| Formula | Space group | Method | Remark | Formation energy [eV atom⁻¹] | measured |
|---|---|---|---|---|---|
| Au<sub>2</sub>CuSn<sub>4</sub> | R-3m | r2SCAN+rVV10 | - | -0.06 | - |
| HfSbTe<sub>4</sub> | C2/m | r2SCAN+D3(BJ) | - | -0.50 | - |
| MoSeTe<sub>3</sub>W | P3m1 | r2SCAN+rVV10 | - | -0.30 | - |
| CdGeK<sub>2</sub>Te<sub>4</sub> | I-42m | r2SCAN | - | -0.73 | - |
| CdNi<sub>7</sub> | Fm-3m | TM | - | 0.11 | - |
| K8AgAuBr6 | Immm | SG4 | doubtful: it includes the strain energy of another functional's geometry | -1.24 | - |
| GeIrPtSi | Pm | SCAN | doubtful: it includes the strain energy of another functional's geometry | -0.69 | - |
| SrRh2SiGe | Cm | r2SCAN | - | -0.92 | - |
| PbCd2SnSe4 | Fmmm | r2SCAN-L | doubtful: it includes the strain energy of another functional's geometry | -0.57 | - |
| Cu<sub>3</sub>MoNi<sub>3</sub>Ru | Aem2 | PBEsol | - | 0.15 | - |
| TaRuCoAl9 | R3 | PET-OMat-S (machine-learned potential) | - | -0.24 | - |
| Cl<sub>3</sub>GeRb | Amm2 | HSE06 | - | -1.33 | - |
| θ-Ni<sub>2</sub>Si | - | PET-OMat-S (machine-learned potential) | - | -0.50 | Ni2Si (anti-PbCl2 type, low-temperature form, Pnma): formation enthalpy -132 kJ/mol, or -0.455 eV/atom (298 K) |
| K3TeO3F3 | R3 | r2SCAN | - | -2.19 | - |
| AlCuScSe<sub>2</sub>Te<sub>2</sub> | C2 | PBEsol | - | -0.60 | - |
| AgCLa | P4/nmm | HSE06 | doubtful: it includes the strain energy of another functional's geometry | 0.52 | - |